{"compound": "CsRbCaH4", "space_group": "I4mm", "method": "r2SCAN meta-GGA", "electron effective mass for density of states calculations [m_e]": 3.2, "effective conduction band density of states (300 K) [cm⁻³]": 1.5e+20, "CB1–CB2 separation [eV]": 0.90, "hole mass [m_e]": 1.6, "mh* (DOS) [m_e]": 4.5, "Nv at 300 K [cm⁻³]": 2.4e+20}
{"compound": "C28H16Cd2N4O8", "space_group": "P-1", "method": "r2SCAN+rVV10", "electron effective mass for density of states calculations [m_e]": 4.3, "effective conduction band density of states (300 K) [cm⁻³]": 2.3e+20, "CB1–CB2 separation [eV]": 0.30, "hole mass [m_e]": 7.1, "mh* (DOS) [m_e]": 9.3, "Nv at 300 K [cm⁻³]": 7.2e+20}
{"compound": "Al2AsP", "space_group": "I-42d", "method": "r2SCAN meta-GGA", "electron effective mass for density of states calculations [m_e]": 0.71, "effective conduction band density of states (300 K) [cm⁻³]": 1.5e+19, "CB1–CB2 separation [eV]": 0.00, "hole mass [m_e]": 0.57, "mh* (DOS) [m_e]": 1.7, "Nv at 300 K [cm⁻³]": 5.8e+19}
{"compound": "Na2TiV2Se6", "space_group": "P-1", "method": "r2SCAN meta-GGA", "electron effective mass for density of states calculations [m_e]": 3.5, "effective conduction band density of states (300 K) [cm⁻³]": 1.6e+20, "energy separation to the next conduction band of the same spin [eV]": 0.00, "energy separation to the opposite-spin conduction band minimum [eV]": 0.47, "hole mass [m_e]": 1.6, "mh* (DOS) [m_e]": 2.0}